Simulation summary

crystal  theory  stretched Pt-C bond length in the TS geometry (bond breaking) [Å]  modulus of the imaginary harmonic frequency of the transition structure on a rigid slab [1/cm]  Q_ads^TS (Bader, net) [e]  ΔE_ZPE‡ for the forward reaction [eV]
Pt(CH2CHCH)* fragmentation yielding Pt* and CH2CHCH* on PtSi(011) with Si as the terminating layer (crystal axes b < a < c)  rev-vdW-DF2  2.88  63  -1.90  -0.01